HfTa2C3 (Immm); GGA-PBEsol (remark: doubtful: it includes the strain energy of another functional's geometry); formation energy referenced to the Fm-3m phases of TaC and HfC -26.45 meV atom⁻¹